Crystal  System  Theory  Remark  Germanium-73 quadrupole coupling constant (QCC) [MHz]  Atomic spin population (Voronoi partitioning) [electrons]
argutite (germanium(IV) oxide)  Si dopant on a Ge site next to the O vacancy, charge +1, spin 1/2, about C2v symmetry, nucleus: Ge with 5 O at 1.83 to 1.90 Å, with the most spin, mean of 2 alike  r2SCAN on HSE06 geometries  this charge is never the stable one  16.3  0.227